Calculated properties

BaTeS2 (P4mm) / DFT-LDA / density of states within about 0.4 eV of the Fermi level: 0.245 states/eV per atom
A15 Ta3Au, Pd-for-Ta substitution, 1 out of 24 / r2SCAN+SOC / density of states within about 0.4 eV of the Fermi level: 0.911 states/eV per atom
L12 TiAl3 (Pm-3m), Mg-for-Ti substitution, 1 out of 8 / r²SCAN / density of states within about 0.4 eV of the Fermi level: 0.496 states/eV per atom
Mn2Ni3Ge (R-3m), neutral Ni antisite on the Ge site, supercell of 24 atoms / GGA-PBEsol / density of states within about 0.4 eV of the Fermi level: 0.761 states/eV per atom / spin polarisation near the Fermi level: -20.67 % / net spin moment of the cell: 33.95 μB / largest spin moment on one atom: 3.619 μB
PtAgCu3 (I4mm), neutral H interstitial, 25-atom cell / AM05 (remark: doubtful) / density of states within about 0.4 eV of the Fermi level: 0.368 states/eV per atom
covellite CuS (P63/mmc), P substituting for S (4-fold site), 5.56% P / DFT-LDA / density of states within about 0.4 eV of the Fermi level: 0.334 states/eV per atom
Ca2ZnNBi (P2_1/m) / rev-vdW-DF2 / density of states within about 0.4 eV of the Fermi level: 0.160 states/eV per atom
Ta3W4N7 (P-6m2), Sn substituting for W (site 1 of 2), 25% Sn / rSCAN / density of states within about 0.4 eV of the Fermi level: 0.287 states/eV per atom
BaNi3P2 (C2/m) / MS-B86bl / density of states within about 0.4 eV of the Fermi level: 0.653 states/eV per atom
YHfNi2Al4 (Amm2) / HSE12 / density of states within about 0.4 eV of the Fermi level: 0.209 states/eV per atom
Sc6ZrS8 (Fm-3m) / HSE / density of states within about 0.4 eV of the Fermi level: 0.403 states/eV per atom
La6Bi2AsTe3 (P-1), neutral Te vacancy (site 2 of 2), 36-atom cell / HSE / density of states within about 0.4 eV of the Fermi level: 0.385 states/eV per atom